According to HSE06 on r2SCAN geometries, an O atom (bonded to 1 In, 1 Ga and 1 Zn; to 1 In, 1 Ga and 2 Zn without the defect; 2.80 Å from the defect) at an O vacancy (charge 0; the missing O was bonded to 2 In and 1 Ga; nearest metals In at 1.5 Å, In at 2.0 Å, Ga at 2.9 Å, Ga at 3.2 Å and In at 3.2 Å) in underdense amorphous InGaZnO4 of density 5.53 g/cm³ (remark: such values missed their lab check; a learned potential made the glass) has a quadrupole coupling C_Q of ¹⁷O of 5.43 MHz.